## SrPdAl₃ [I4mm]
PBEsol results
bulk modulus: 74 GPa

## In₄Al₂B₂SbAs₇ [Cm]
r2SCAN results
energy of mixing from In2AlBAs4 and In2AlBSb4 in the Amm2 structure: 17.18 meV/atom

## K6MnTe4 [P63mc], neutral Mn-on-Te antisite (7-fold site), 44-atom cell
r2SCAN results
remark: doubtful: the moment doesn't fit the electron count, so bands are partly filled on this k-mesh
net spin moment of the cell: 23.5 μB
largest spin moment on one atom: 4.517 μB

## Ag₄CuZn₅(110) [P4/mmm], film thickness 6.3 Å
HSE06 results
calculated band gap: 0.00 eV

## Co₄Ga₃Sn [R3̄m], V(Co)⁰ (next to 6 Co, 7 Ga and 1 Sn), pure-element reservoirs, 32-atom supercell
PBEsol results
formation energy: 0.18 eV

## chalcopyrite AgInS₂, Ta(Ag), 1 out of 10
DSH results
remark: doubtful
net spin moment of the cell: 2 μB

## CaMgSbI [R-3m], sheet, 1 layer
HSE06+D3 results
calculated smallest direct gap: 2.743 eV
hole mass (harmonic mean over directions): 0.294 m_e

## CaCoSi [P4/nmm], (100) surface, 5.8 Å film
r2SCAN+rVV10 results
calculated band gap: 0.00 eV

## Ag2Cu3 [P42/m], neutral Ag vacancy, 30-atom cell, Ag-rich
MACE-MPA-0 (machine-learned potential) results
formation energy: 0.87 eV

## MoRu₆Al₅ [Immm], Fe(Ru) (next to 7 Al and 1 Mo), 1 out of 12
HSE06 results
density of states within about 0.4 eV of the Fermi level: 0.286 states/eV per atom

## InAlBSb3 [Cm], (010) surface, 8.3 Å film
PBEsol results
surface energy: 0.51 J/m2

## Ga2AlP3 [Pm], neutral Al vacancy (site 1 of 2), 24-atom cell, from the pure elements
r2SCAN results
formation energy: 5.17 eV